Calculated properties

[mBEEF] RuSiTi (Pnma), +1% strain applied along the [010] axis: calculated band gap = 0.00 eV